First-principles data

compound  system  method  result
AsIn  tungsten interstitial (W(i))  r2SCAN+rVV10  Bader charge of the W atom (defect charge +2) 0.64 e
InSb  tungsten incorporated on the indium sublattice (W(In))  r2SCAN+rVV10  Bader charge of the W atom (defect charge +1) 0.59 e